r2SCAN gives AgAuCu2Al8 [C222] (remark: doubtful: the cell and its end members may not have kept one structure) an energy of mixing ΔE_mix (reference states: AuCuAl4 and AgCuAl4, both in space group Cmme) of -4.621 meV/atom.